* Al5TaN6 (space group C2/m): DFT (r2SCAN) density ρ 6.25 g/cm3, energy above the lowest-energy combination of other phases 453 meV per atom, E_coh per atom 5.69 eV per atom, density of states at the Fermi energy 0.18 per eV per atom
* (1 1 0)-oriented 3C-SiC surface (space group #216): DFT (r2SCAN) surface energy 3.19 J/m^2; vs observed: SiC (phase not stated): mean surface energy = 2.8 J/m² (ceramic)